{"compound": "tetragonal ZnSnP2(110)/tetragonal Si3Ge(112) [diamond structure (110)], fit 3", "method": "r2SCAN+rVV10", "remark": "not checked against measurements", "valence offset (film less substrate) [eV]": -0.38, "conduction offset (film less substrate) [eV]": 0.46}
{"compound": "tetragonal ZnSnP2(100)/tetragonal InGaAs2(001) [zincblende (100)]", "method": "r2SCAN+rVV10 with HSE06 band edges", "remark": "not checked against measurements", "valence offset (film less substrate) [eV]": -0.32, "conduction offset (film less substrate) [eV]": 0.84}
{"compound": "P4/nmm BiOCl(001) on Cmc21 Ca3Ti2O7(100)", "method": "r2SCAN+rVV10 with HSE06 band edges", "valence offset (film less substrate) [eV]": -2.67}
{"compound": "tetragonal Si3Ge(210) [diamond structure (310)]/tetragonal AgGaSe2(110)", "method": "r2SCAN+rVV10 with HSE06 band edges", "valence offset (film less substrate) [eV]": 0.82, "conduction offset (film less substrate) [eV]": 0.25}
{"compound": "cubic CdS(110)/cubic GaAs(110)", "method": "HSE", "valence offset (film less substrate) [eV]": -1.42}
{"compound": "chalcopyrite ZnSnSb2(110)/cubic CdSe(110)", "method": "HSE", "remark": "not checked against measurements", "valence offset (film less substrate) [eV]": 1.50, "conduction offset (film less substrate) [eV]": 0.48}
{"compound": "cubic CdTe(110)/monoclinic Y2Si2O7(010)", "method": "r2SCAN+rVV10 with HSE06 band edges", "valence offset (film less substrate) [eV]": 2.87, "conduction offset (film less substrate) [eV]": -2.46}
{"compound": "cubic HfO2(110)/cubic RbI(100)", "method": "r2SCAN+rVV10 with HSE06 band edges", "valence offset (film less substrate) [eV]": -1.03, "conduction offset (film less substrate) [eV]": -0.20}